Task: estimate the PBEsol result for CaTiO3 (perovskite, 8 f.u. cell, 1 La in place of Ca, 1 Sc in place of Ti) (SQS, no configurational averaging, zero stress, space group: P1, pseudocubic axes: a ≤ b ≤ c) (remark: the same calculation in PBEsol on the r2SCAN+rVV10 structure missed its lab check).
Answer: electronic dielectric constant along a 5.94, ε^∞_bb 5.92 and c-axis electronic dielectric constant 5.88

Q: What does PBEsol give for a (101)-oriented TiO2/HfO2 superlattice in the rutile structure (layers alternately 1 and 3 cation planes thick, stress-free, space group Pc, axes in the ideal rutile setting) (remark: the same calculation in PBEsol on the r2SCAN+rVV10 structure missed its lab check)?
A: The electronic dielectric constant along a is 4.94, the ε^∞_bb is 5.03 and the c-axis electronic dielectric constant is 5.65.

Task: estimate the PBEsol result for a perovskite superlattice with SrTiO3 and SrHfO3 layered parallel to the (001) plane (3/1 layers, relaxed at zero stress, Pc, referred to pseudocubic axes, a ≤ b) (remark: the same calculation in PBEsol on the r2SCAN+rVV10 structure missed its lab check; its symmetry isn't settled).
Answer: electronic dielectric constant along a 5.49, ε^∞_bb 5.49 and c-axis electronic dielectric constant 5.65

Q: What does PBEsol give for SrZrO3 perovskite with 2 Nd on Sr sites and 1 strontium vacancy per 8 f.u. (unstressed, most stable arrangement identified, Pm space group, pseudo-cubic notation with a ≤ b ≤ c) (remark: the same calculation in PBEsol on the r2SCAN+rVV10 structure missed its lab check)?
A: The electronic dielectric constant along a is 4.65, the ε^∞_bb is 4.68 and the c-axis electronic dielectric constant is 4.76.

Task: estimate the LDA result for a perovskite superlattice with SrZrO3 and BaZrO3 layered parallel to the (001) plane (alternating layers 1 and 1 cation planes thick, unstressed, P21/m structure, pseudocubic setting with a ≤ b) (remark: the same calculation in PBEsol on the r2SCAN+rVV10 structure missed its lab check).
Answer: electronic dielectric constant along a 4.79, ε^∞_bb 4.82 and c-axis electronic dielectric constant 4.81

Q: What does PBEsol on r2SCAN+rVV10 geometries give for magnesium- and tungsten-doped TiO2 anatase (1 Mg and 1 W in place of titanium in 16 formula units) (energetically preferred among the configurations studied, free of stress, space group No. 25 (Pmm2), a ≤ b (ideal anatase host axes)) (remark: this method missed its lab check)?
A: The electronic dielectric constant along a is 6.56, the ε^∞_bb is 6.48 and the c-axis electronic dielectric constant is 5.93.

Task: estimate the PBEsol on r2SCAN+rVV10 geometries result for rutile TiO2:Zn (1 Zn_Ti + 1 Zn_i per 8 f.u.) (most stable ordering identified (P1), optimized at zero stress, undistorted rutile axes labeled so that a ≤ b) (remark: this method missed its lab check; functionals give different forms of the rutile cell).
Answer: electronic dielectric constant along a 6.60, ε^∞_bb 6.62 and c-axis electronic dielectric constant 7.54

Q: What does LDA give for Ruddlesden-Popper Ca5Hf4O13 (stress-free, space group Cmc21, the ideal Ruddlesden-Popper cell's axes a ≤ b) (remark: the same calculation in PBEsol on the r2SCAN+rVV10 structure missed its lab check)?
A: The electronic dielectric constant along a is 4.37, the ε^∞_bb is 4.37 and the c-axis electronic dielectric constant is 4.28.

Q: What does PBEsol give for perovskite BaTiO3 with 1 Sc for Ti and 1 F for O in 8 formula units (lowest arrangement found, stress-free, space group Cm, pseudocubic axes a ≤ b ≤ c) (remark: the same calculation in PBEsol on the r2SCAN+rVV10 structure missed its lab check)?
A: The electronic dielectric constant along a is 5.75, the ε^∞_bb is 5.75 and the c-axis electronic dielectric constant is 5.38.

Q: What does LDA give for rock-salt MgO with 2 Zr for Mg and 2 Mg vacancies per 16 formula units (lowest-energy configuration found, zero stress, space group C2/m, pseudocubic axes with a ≤ b ≤ c) (remark: the same calculation in PBEsol on the r2SCAN+rVV10 structure missed its lab check)?
A: The electronic dielectric constant along a is 3.50, the ε^∞_bb is 3.48 and the c-axis electronic dielectric constant is 3.48.

Q: What does LDA give for perovskite BaZrO3 with 2 Ga for Zr and 1 O vacancy in 8 formula units (lowest arrangement found, stress-free, space group Amm2, pseudocubic axes a ≤ b ≤ c) (remark: the same calculation in PBEsol on the r2SCAN+rVV10 structure missed its lab check)?
A: The electronic dielectric constant along a is 4.85, the ε^∞_bb is 4.85 and the c-axis electronic dielectric constant is 4.73.

Q: What does PBEsol give for (Dy, F) co-doped rutile TiO2 with 1 Dy replacing Ti and 1 F replacing O in 16 formula units (lowest-energy arrangement identified, zero stress, space group Cm (No. 8), axes of the ideal rutile cell with a ≤ b) (remark: the same calculation in PBEsol on the r2SCAN+rVV10 structure missed its lab check; the rutile cell can't hold a distortion that may lower it)?
A: The electronic dielectric constant along a is 6.62, the ε^∞_bb is 6.59 and the c-axis electronic dielectric constant is 7.89.

Task: estimate the PBEsol result for a (101) superlattice of rutile TiO2 and GeO2 (2 and 2 cation planes in turn, stress-free, space group P21/c, the ideal rutile cell's axes) (remark: the same calculation in PBEsol on the r2SCAN+rVV10 structure missed its lab check).
Answer: electronic dielectric constant along a 5.49, ε^∞_bb 5.65 and c-axis electronic dielectric constant 6.28

Q: What does PBEsol give for anatase TiO2 with 1 Zn for Ti and 2 interstitial H in 16 formula units (lowest arrangement found, stress-free, space group P1, the ideal anatase cell's axes a ≤ b) (remark: the same calculation in PBEsol on the r2SCAN+rVV10 structure missed its lab check)?
A: The electronic dielectric constant along a is 6.58, the ε^∞_bb is 6.61 and the c-axis electronic dielectric constant is 5.92.

Task: estimate the PBEsol result for zinc- and antimony-doped TiO2 anatase (1 Zn and 2 Sb in place of titanium in 16 formula units) (most stable arrangement identified, C2 cell fully relaxed at 0 GPa, ideal anatase axis convention with a ≤ b) (remark: the same calculation in PBEsol on the r2SCAN+rVV10 structure missed its lab check).
Answer: electronic dielectric constant along a 6.15, ε^∞_bb 6.15 and c-axis electronic dielectric constant 5.79

Q: What does PBEsol on r2SCAN+rVV10 geometries give for anatase TiO2 with 1 Pb for Ti and 2 Ta for Ti in 16 formula units (lowest arrangement found, stress-free, space group P1, the ideal anatase cell's axes a ≤ b) (remark: this method missed its lab check)?
A: The electronic dielectric constant along a is 6.29, the ε^∞_bb is 6.37 and the c-axis electronic dielectric constant is 5.76.

Q: What does LDA give for rutile-type TiO2 with 2 In and 1 Mo substituted on the Ti sublattice per 16-formula-unit cell (most stable ordering identified (P1), optimized at zero stress, undistorted rutile axes labeled so that a ≤ b) (remark: the same calculation in PBEsol on the r2SCAN+rVV10 structure missed its lab check; the rutile cell can't hold a distortion that may lower it)?
A: The electronic dielectric constant along a is 6.92, the ε^∞_bb is 6.90 and the c-axis electronic dielectric constant is 7.95.

Task: estimate the PBEsol result for Mg-alloyed rock-salt BaO containing 1 Mg in place of Ba per 16 formula units (sp. gr. R3m, zero applied stress, pseudo-cubic basis with c ≥ b ≥ a) (remark: the same calculation in PBEsol on the r2SCAN+rVV10 structure missed its lab check).
Answer: electronic dielectric constant along a 4.26, ε^∞_bb 4.26 and c-axis electronic dielectric constant 4.26

Task: estimate the PBEsol result for Ba-alloyed rock-salt SrO containing 2 Ba in place of Sr per 16 formula units (one quasi-random cell, stress-free, space group Fmmm, pseudocubic axes a ≤ b ≤ c) (remark: the same calculation in PBEsol on the r2SCAN+rVV10 structure missed its lab check).
Answer: electronic dielectric constant along a 3.93, ε^∞_bb 3.93 and c-axis electronic dielectric constant 3.93

Q: What does LDA give for perovskite-type SrZrO3 co-doped on the Zr sublattice with 1 Y and 1 Ta per 8 formula units (lowest-energy configuration found, zero stress, space group P-1, pseudocubic axes with a ≤ b ≤ c) (remark: the same calculation in PBEsol on the r2SCAN+rVV10 structure missed its lab check)?
A: The electronic dielectric constant along a is 4.60, the ε^∞_bb is 4.63 and the c-axis electronic dielectric constant is 4.64.

Task: estimate the LDA result for Ba-alloyed rock-salt SrO containing 8 Ba in place of Sr per 16 formula units (SQS, no configurational averaging, zero stress, space group: P1, pseudocubic axes: a ≤ b ≤ c) (remark: the same calculation in PBEsol on the r2SCAN+rVV10 structure missed its lab check).
Answer: electronic dielectric constant along a 4.12, ε^∞_bb 4.12 and c-axis electronic dielectric constant 4.12

Task: estimate the PBEsol result for a perovskite superlattice with CaTiO3 and CaZrO3 layered parallel to the (111) plane (2/2 superlattice, fully relaxed, space group Pc, pseudocubic axes with a ≤ b ≤ c) (remark: the same calculation in PBEsol on the r2SCAN+rVV10 structure missed its lab check).
Answer: electronic dielectric constant along a 5.36, ε^∞_bb 5.41 and c-axis electronic dielectric constant 5.41